Calculated properties

compound & space group & method & surface energy σ [J m-2] \\
\hline
(110)-oriented A15 Mo$_{3}$Ir surface & - & r2SCAN & 3.0 \\
(110)-oriented monoclinic ZnBePN$_{3}$ surface & Cc, monoclinic & r2SCAN & 2.0 \\